DFT results

At the r2SCAN+rVV10 level, the band of the O-H stretch of weakly hydrogen-bonded OH bonded to Si (the higher in wavenumber of 2 such; one mode per cell) at the reacting site before the step O-SiMe3* + AlMe2(OiPr) → O-AlMe(OiPr)* + SiMe4 (earlier: SiMe3(NMe2) binds at O-H and loses NMe2 as HNMe2) on hydroxylated α-cristobalite SiO2(101) (single silanols, 4.9 OH/nm²) (1.6 nm² cell) (remark: such values missed their lab check in r2SCAN+rVV10) shows a harmonic wavenumber of 3760 cm-1 and a harmonic wavenumber with D in place of H of 2739 cm-1.